We ran SCAN+rVV10 on Ca2Ag3In2 (C2/m, #12) (remark: doubtful: it includes the strain energy of another functional's geometry) and found that its energy of formation is -0.36 eV/atom. When CaGdLi2Pb2 (C2/m, #12) is calculated with PET-OMat-S (machine-learned potential), the volume is 25.8 Å³/atom. We ran r2SCAN on sulfur on the tellurium site in Hf3Te (P1, #1) (1 in 8) and found that its density of states within about 0.4 eV of the Fermi level is 0.600 states/eV per atom. We ran PBEsol on the (001) surface of TlMnCl3 (thallium manganese trichloride) (Pnma, #62) (7.2 Å film) and found that its net moment is 1.00 μB/atom. When a neutral vacancy on the antimony sublattice (site 2 of 6) in InAl5Sb6 (Pm, #6) (24-atom cell, from the pure elements) is calculated with HSE06 (remark: doubtful: it includes the strain energy of another functional's geometry), the defect formation energy is 3.45 eV. When the Cs2Rb2HgBi2 (11-20) surface (R-3m, #166) (9.5 Å film) is calculated with PBEsol, the ionization energy is 2.84 eV. When a neutral vacancy on the strontium sublattice (next to 6 Pt) in Sr4Pt3Ga (Pmm2, #25) (32-atom cell, from the pure elements) is calculated with PBEsol, the defect formation energy is 3.26 eV. When the (100) surface of HfTi2Ga2 (P4/mbm) (3.6 Å film) is calculated with WC, the work function is 4.11 eV. When the Ag2Cu7 (100) surface (C2/m, #12) (10.4 Å film) is calculated with r2SCAN, the surface energy is 1.43 J/m2. We ran PBEsol+SOC on S substituting for Br in LiBr (P42/mnm) (1 in 16) and found that its net spin moment of the cell is 0.997 μB, its largest spin moment on one atom is 0.483 μB and its largest orbital moment on one atom, in size is 0.028 μB. When Ru substituting for Si in tetragonal SiS2 (I-42d) (1 in 8) is calculated with r2SCAN, the median energy of the optical transitions is 5.931 eV. We ran PBEsol on the LiFePb2O6 (010) surface (C2/c, #15) (7.9 Å film) (remark: not the ground state) and found that its surface energy is 0.55 J/m2. When La4In3GaO12 (P-1) is calculated with PBEsol, the energy of formation is -2.65 eV/atom. When thallium on the cadmium site in BeCd4Te5 (I-4, #82) (1 in 12) is calculated with HSE06, the calculated widest gap near the Fermi level is 0.759 eV, the calculated gap between filled and empty levels is 0.283 eV, the net spin moment of the cell is 1 μB and the largest spin moment on one atom is 0.175 μB. We ran HISS+SOC on the BaPdP (11-20) surface (P63/mmc, #194) (8.3 Å film) (remark: doubtful) and found that its calculated smallest direct gap is 0.364 eV. When Mg6Sb2N (Fm-3m, #225) is calculated with PET-MAD-S 1.6 (machine-learned potential), the bulk modulus is 56 GPa.